Ru in Fm-3m, in uniaxial strain normal to (100), lateral lattice held by GGA-PBEsol (remark: not checked against measurements; in r2SCAN an instability sets in before the peak) → ideal strength under uniaxial strain (first maximum of the true stress) 59.1 GPa, nominal tensile strain at the stress maximum 27 %